Calculated properties

Formula	Symmetry	Case	Functional	Static dielectric constant κ
NaLiSe (sodium lithium selenide)	No. 216	biaxially strained by -1.5% in the (001) plane	PBE	8
AlBN2	No. 160	-	PBE	10